Computed values

Q: What does LC-ωPBE-D3(BJ)/SMD//B3LYP-D4 with no outer waters give for the aqueous conversion of [MoOCl2(H2O)3] (distorted octahedral, singlet) to [MoCl2(OH)2(H2O)2] (octahedral, triplet) (mass-balanced with liquid-phase water) (remark: not checked against measurements)?
A: The standard Gibbs free energy change at 25 °C is -14.1 kJ mol⁻¹.

Task: estimate the ωB97X-D3(BJ) result for gaseous benzotriazole⁻ (doublet, anion of: benzotriazole) (remark: more diffuse functions might bind the anion more; the ion is at best metastable).
Answer: maximum Hirshfeld charge on a single N atom with no attached H -0.22 e, min. Hirshfeld spin pop., single CH unit 0, maximum Hirshfeld spin population on a single CH group 0.23, lowest Hirshfeld spin population on one C atom that bears no H -0.02, highest Hirshfeld spin population on one C atom that bears no H 0.01 and unpaired spin population on the NH group from Hirshfeld analysis 0.06

Q: What does hybrid DFT (HSE06) give for a Fe interstitial defect in zinc-blende Si0.5Ge0.5 (an ordered alloy, charge 0, spin 1, about Td symmetry, nucleus: Si with 4 Ge at 2.40 Å, 9.9 Å from the atom with the most spin, mean of 12 alike) (remark: the isotropic part lacks core polarization)?
A: The smallest-magnitude principal value of the ²⁹Si hyperfine tensor is 0.88 MHz, the middle principal silicon-29 HFC value by magnitude is 0.93 MHz and the ²⁹Si principal hyperfine coupling constant of largest magnitude is 1.09 MHz.

Task: estimate the hybrid DFT (HSE06) result for a Si atom (bonded to 1 O at 1.68 Å and 2 Si at 2.40 Å; 2.5 Å from the defect's centre; 1.3 Å into the Si from the interface) at a regular Si-Si bond with added H (charge -1; 1.2 Å into the Si from the interface) in a stack of nitrided SiO2 on Si(001) (remark: one small model of the interface; atoms move off their sites).
Answer: ground-state Si partial charge from intrinsic atomic orbitals 0.35 e